First-principles data

crystal  symmetry  theory  work function [eV]
Sn2AsTe(10-14) surface  R-3m, No. 166  r²SCAN+rVV10  4.56